First-principles data

With DFT (PBEsol), we obtain for SrMg4Sc (F-43m, No. 216) (+1.6% uniaxial strain parallel to [110]) a theoretical electronic band gap of 0.00 eV. As measured, ZrO2 (phase not stated) has a band gap of 5.7 eV (approximate). Calculations on polar orthorhombic ZrO2 with DD-r2SCANH yield a theoretical electronic band gap of 6.16 eV. Calculations on BaAgGe (P4/nmm, No. 129) with HSEsol yield a theoretical electronic band gap of 0.00 eV. With DD-RSH-CAM+SOC, we obtain for La4Cu4O4SSe3 (P4mm) a theoretical electronic band gap of 3.18 eV.